Relaxed structures from a DFT study of CF4 adsorbed on bare AlN(10-10)

They can include metastable forms and reference structures, such as a clean host or a free molecule. Learned potentials proposed many of the starting structures, and made any amorphous part.

A slab (Al48CF4N48), relaxed in r2SCAN+rVV10 with the first 48 atoms held:
101
Lattice="10.556 0 0 -4.6852 8.7729 0 0 0 26" pbc="T T F"
N 8.3 0.931 5.001
N 0.482 2.393 5
N 3.22 3.856 5
N 5.958 5.318 5
N -1.861 6.78 5
N 0.877 8.242 5
Al 1.306 0.851 5.201
Al 4.044 2.313 5.201
Al 6.782 3.775 5.202
Al -1.037 5.237 5.201
Al 1.701 6.699 5.201
Al 4.439 8.161 5.201
Al 6.656 0.716 5.763
N 3.024 0.928 5.84
Al -1.162 2.178 5.763
N 5.762 2.39 5.841
Al 1.576 3.64 5.763
N -2.057 3.853 5.841
Al 4.313 5.102 5.763
N 0.681 5.315 5.84
Al -3.505 6.564 5.763
N 3.419 6.777 5.84
Al -0.767 8.026 5.763
N -4.399 8.239 5.84
N 6.92 0.221 7.64
N -0.898 1.683 7.64
N 1.84 3.146 7.64
N 4.577 4.608 7.64
N -3.241 6.07 7.64
N -0.503 7.532 7.64
Al -0.009 0.019 7.68
Al 2.728 1.482 7.68
Al 5.466 2.944 7.681
Al -2.352 4.406 7.681
Al 0.386 5.868 7.68
Al 3.123 7.33 7.68
Al 5.277 0.003 8.512
N 1.644 0.218 8.535
Al 8.015 1.465 8.512
N 4.381 1.681 8.535
Al 0.197 2.927 8.512
N 7.119 3.143 8.536
Al 2.934 4.389 8.512
N -0.699 4.605 8.535
Al 5.673 5.851 8.512
N 2.038 6.067 8.535
Al -2.146 7.314 8.512
N 4.777 7.529 8.535
Al 1.369 0.733 10.346
N 8.288 0.949 10.324
Al 4.106 2.195 10.346
N 0.472 2.411 10.322
Al 6.844 3.657 10.347
N 3.21 3.873 10.322
Al -0.975 5.122 10.346
N 5.949 5.335 10.322
Al 1.763 6.584 10.346
N -1.869 6.8 10.324
Al 4.5 8.046 10.346
N 0.868 8.259 10.321
Al 6.633 0.747 11.183
N 3.011 0.952 11.217
Al -1.181 2.212 11.173
N 5.749 2.414 11.217
Al 1.556 3.675 11.174
N -2.069 3.877 11.219
Al 4.295 5.138 11.174
N 0.668 5.339 11.218
Al -3.523 6.599 11.173
N 3.406 6.801 11.218
Al -0.781 8.063 11.183
N -4.412 8.263 11.219
N 6.925 0.198 13.019
N -0.885 1.661 13.013
N 1.85 3.121 13.011
N 4.592 4.585 13.011
N -3.23 6.047 13.013
N -0.487 7.514 13.02
Al 2.753 1.45 13.092
Al 5.479 2.905 13.092
Al 8.22 4.372 13.097
Al 0.403 5.838 13.095
Al 3.139 7.299 13.094
Al -4.676 8.761 13.096
Al 7.95 1.582 13.643
Al 0.133 3.048 13.648
Al 2.873 4.504 13.645
Al 5.608 5.971 13.648
Al -2.208 7.433 13.642
Al 5.218 0.113 13.71
N 1.655 0.203 13.862
N 4.388 1.668 13.863
N 7.126 3.124 13.862
N -0.691 4.59 13.863
N 2.05 6.045 13.857
N 4.785 7.514 13.862
F 0.845 8.311 15.741
F 3.817 0.377 16.803
C 5.115 0.251 16.858
F 5.719 1.407 16.854
F 0.787 8.312 17.901

A slab (Al48CF4N48), relaxed in r2SCAN+rVV10 with the first 48 atoms held:
101
Lattice="10.556 0 0 -4.6852 8.7729 0 0 0 26" pbc="T T F"
N 8.3 0.931 5.001
N 0.482 2.393 5
N 3.22 3.856 5
N 5.958 5.318 5
N -1.861 6.78 5
N 0.877 8.242 5
Al 1.306 0.851 5.201
Al 4.044 2.313 5.201
Al 6.782 3.775 5.202
Al -1.037 5.237 5.201
Al 1.701 6.699 5.201
Al 4.439 8.161 5.201
Al 6.656 0.716 5.763
N 3.024 0.928 5.84
Al -1.162 2.178 5.763
N 5.762 2.39 5.841
Al 1.576 3.64 5.763
N -2.057 3.853 5.841
Al 4.313 5.102 5.763
N 0.681 5.315 5.84
Al -3.505 6.564 5.763
N 3.419 6.777 5.84
Al -0.767 8.026 5.763
N -4.399 8.239 5.84
N 6.92 0.221 7.64
N -0.898 1.683 7.64
N 1.84 3.146 7.64
N 4.577 4.608 7.64
N -3.241 6.07 7.64
N -0.503 7.532 7.64
Al -0.009 0.019 7.68
Al 2.728 1.482 7.68
Al 5.466 2.944 7.681
Al -2.352 4.406 7.681
Al 0.386 5.868 7.68
Al 3.123 7.33 7.68
Al 5.277 0.003 8.512
N 1.644 0.218 8.535
Al 8.015 1.465 8.512
N 4.381 1.681 8.535
Al 0.197 2.927 8.512
N 7.119 3.143 8.536
Al 2.934 4.389 8.512
N -0.699 4.605 8.535
Al 5.673 5.851 8.512
N 2.038 6.067 8.535
Al -2.146 7.314 8.512
N 4.777 7.529 8.535
Al 1.369 0.733 10.346
N 8.29 0.949 10.322
Al 4.107 2.195 10.346
N 0.473 2.411 10.322
Al 6.844 3.66 10.347
N 3.211 3.873 10.322
Al -0.975 5.122 10.345
N 5.95 5.338 10.324
Al 1.762 6.584 10.346
N -1.87 6.797 10.321
Al 4.502 8.044 10.345
N 0.864 8.259 10.325
Al 6.636 0.75 11.174
N 3.012 0.952 11.216
Al -1.181 2.212 11.174
N 5.75 2.414 11.219
Al 1.558 3.675 11.173
N -2.068 3.877 11.219
Al 4.296 5.138 11.173
N 0.668 5.339 11.217
Al -3.519 6.601 11.183
N 3.406 6.801 11.218
Al -0.791 8.058 11.185
N -4.413 8.263 11.216
N 6.931 0.198 13.015
N 9.668 1.66 13.011
N 1.854 3.124 13.009
N 4.591 4.585 13.013
N -3.224 6.052 13.018
N -0.5 7.507 13.024
Al 2.743 1.445 13.091
Al 5.484 2.911 13.096
Al -2.332 4.376 13.096
Al 0.403 5.835 13.09
Al 3.142 7.297 13.095
Al -4.672 8.761 13.092
Al 5.21 0.12 13.646
Al 7.951 1.584 13.649
Al 0.137 3.041 13.646
Al 2.873 4.507 13.646
Al 5.612 5.971 13.644
Al -2.21 7.427 13.709
N 1.65 0.209 13.857
N 4.389 1.663 13.861
N 7.13 3.128 13.863
N -0.684 4.584 13.866
N 2.048 6.048 13.859
N 4.787 7.513 13.859
F -2.07 6.679 15.767
F 0.017 7.106 16.234
C -1.094 6.612 16.733
F -0.945 5.366 17.082
F -1.503 7.337 17.748

A slab (Al48CF4N48), relaxed in r2SCAN+rVV10 with the first 48 atoms held:
101
Lattice="10.556 0 0 -4.6852 8.7729 0 0 0 26" pbc="T T F"
N 8.3 0.931 5.001
N 0.482 2.393 5
N 3.22 3.856 5
N 5.958 5.318 5
N -1.861 6.78 5
N 0.877 8.242 5
Al 1.306 0.851 5.201
Al 4.044 2.313 5.201
Al 6.782 3.775 5.202
Al -1.037 5.237 5.201
Al 1.701 6.699 5.201
Al 4.439 8.161 5.201
Al 6.656 0.716 5.763
N 3.024 0.928 5.84
Al -1.162 2.178 5.763
N 5.762 2.39 5.841
Al 1.576 3.64 5.763
N -2.057 3.853 5.841
Al 4.313 5.102 5.763
N 0.681 5.315 5.84
Al -3.505 6.564 5.763
N 3.419 6.777 5.84
Al -0.767 8.026 5.763
N -4.399 8.239 5.84
N 6.92 0.221 7.64
N -0.898 1.683 7.64
N 1.84 3.146 7.64
N 4.577 4.608 7.64
N -3.241 6.07 7.64
N -0.503 7.532 7.64
Al -0.009 0.019 7.68
Al 2.728 1.482 7.68
Al 5.466 2.944 7.681
Al -2.352 4.406 7.681
Al 0.386 5.868 7.68
Al 3.123 7.33 7.68
Al 5.277 0.003 8.512
N 1.644 0.218 8.535
Al 8.015 1.465 8.512
N 4.381 1.681 8.535
Al 0.197 2.927 8.512
N 7.119 3.143 8.536
Al 2.934 4.389 8.512
N -0.699 4.605 8.535
Al 5.673 5.851 8.512
N 2.038 6.067 8.535
Al -2.146 7.314 8.512
N 4.777 7.529 8.535
Al 1.369 0.733 10.346
N 8.29 0.949 10.322
Al 4.106 2.195 10.346
N 0.472 2.411 10.322
Al 6.843 3.66 10.347
N 3.211 3.873 10.322
Al -0.975 5.121 10.346
N 5.949 5.338 10.324
Al 1.762 6.584 10.346
N -1.87 6.797 10.321
Al 4.502 8.044 10.346
N 0.865 8.26 10.324
Al 6.637 0.75 11.173
N 3.011 0.952 11.217
Al -1.181 2.213 11.174
N 5.749 2.414 11.219
Al 1.557 3.675 11.174
N -2.07 3.877 11.218
Al 4.295 5.137 11.173
N 0.669 5.339 11.218
Al -3.518 6.601 11.183
N 3.406 6.801 11.219
Al -0.79 8.058 11.183
N -4.412 8.262 11.217
N 6.933 0.199 13.013
N 9.668 1.659 13.011
N 1.854 3.123 13.011
N 4.588 4.585 13.013
N -3.225 6.052 13.019
N -0.497 7.509 13.02
Al 2.741 1.443 13.092
Al 5.482 2.91 13.096
Al -2.335 4.376 13.094
Al 0.401 5.837 13.095
Al 3.142 7.298 13.096
Al -4.67 8.76 13.092
Al 5.213 0.12 13.643
Al 7.951 1.585 13.648
Al 0.135 3.042 13.645
Al 2.87 4.509 13.648
Al 5.611 5.97 13.642
Al -2.205 7.424 13.709
N 1.65 0.206 13.862
N 4.388 1.662 13.862
N 7.127 3.127 13.862
N -0.687 4.583 13.858
N 2.047 6.051 13.862
N 4.788 7.513 13.862
F -1.911 6.849 15.75
F -3.597 7.734 16.818
F -1.681 8.739 16.82
C -2.301 7.591 16.857
F -1.938 6.896 17.91
